{"formula": "ThNiSi", "sg": "No. 109", "xc": "r²SCAN+rVV10", "enthalpy of formation [eV per atom]": -0.83}
{"formula": "IrPtSi3", "sg": "No. 62", "xc": "DFT (r2SCAN)", "enthalpy of formation [eV per atom]": -0.53}
{"formula": "La3GdO6", "sg": "P3m1", "xc": "DFT (r2SCAN)", "largest local moment [μB]": 6.85, "saturation magnetic polarisation Js [T]": 0.00, "ferromagnetic stabilization energy relative to the lowest competing magnetic order [meV per magnetic atom]": -1}
{"formula": "Sr2Al2O5", "sg": "No. 46", "xc": "DFT (r2SCAN)", "enthalpy of formation [eV per atom]": -3.21}
{"formula": "NaInI2", "sg": "No. 166", "xc": "derived from our DFT code (HSE06), and from the study of doping limits (r²SCAN+rVV10, against HSE06's band edges)", "doping-limit window width [eV]": 0.77}
{"formula": "CaAuPb(031)", "sg": "No. 59", "xc": "DFT (r2SCAN)", "surface energy σ [J m-2]": 0.69}
{"formula": "Th2PtSi3(103)", "sg": "No. 44", "xc": "r²SCAN+rVV10", "surface energy σ [J m-2]": 1.61}
{"formula": "SnSe (dopant: K, doping density: 10^17.5/cm³, growth: 700 °C at anion share 1)", "xc": "VASP (PBEsol with hybrid band edges)", "remark": "in holes, at the solubility limit", "base-10 logarithm of the doping limit per cm³": 19.98}
{"formula": "950 °C-grown cubic GaN (anion share 1) Mg-doped to 10^16 cm⁻³", "xc": "Our DFT code (r²SCAN)", "acceptor level above the valence band maximum [eV]": 0.127}
{"formula": "Ba2Si5N8", "sg": "No. 31", "xc": "DFT (r2SCAN)", "cell volume per atom [Å^3/atom]": 12.6}
{"formula": "Ba2Rh3Ga", "sg": "No. 166", "xc": "DFT (r2SCAN)", "cell volume per atom [Å^3/atom]": 20.5}
{"formula": "Ge, doped with 10^19.8 cm⁻³ Ga, grown at 575 °C", "xc": "VASP (PBEsol with hybrid band edges)", "remark": "in holes, at the solubility limit", "base-10 logarithm of the doping limit per cm³": 20.36}
{"formula": "vacancy-ordered double perovskite Rb2ZrI6", "xc": "r²SCAN+rVV10", "net magnetization [μB/atom]": 0.00}
{"formula": "CrMn3NiSb4", "sg": "No. 6", "xc": "DFT (r2SCAN)", "net magnetization [μB/atom]": 1.66}
{"formula": "K2NaAlP2", "sg": "No. 72", "case": "site: K", "xc": "r²SCAN+U ΔSCF estimate", "estimated depth of the Eu²⁺ 5d level below the conduction band minimum [eV]": 0.89}
{"formula": "K2PbCl6", "sg": "Fm-3m", "xc": "r²SCAN+rVV10", "mass density [g/cm³]": 3.29, "decomposition energy ΔEd (compound minus competing phases) [meV atom⁻¹]": 15, "cohesive energy (E_coh) [eV per atom]": 3.01}